Simulation summary

With DFT (LDA), we obtain for Mo4NbTi (F-43m) a cell volume per atom of 16.2 Å³ per atom.
Calculations on HgTl2SiSe4 (I-42m) with r²SCAN+SOC (remark: doubtful: it includes the strain energy of another functional's geometry) yield a heat of formation of -0.33 eV/atom.
With DFT-r2SCAN, we obtain for W2SiP (P4mm) a heat of formation of -0.25 eV/atom.
Calculations on SnZn2PtBa (I4mm) with PET-OMat-S (machine-learned potential) yield a wavenumber of the lowest-lying optical phonon at the Brillouin zone centre (negative if imaginary) of 43.14 cm⁻¹.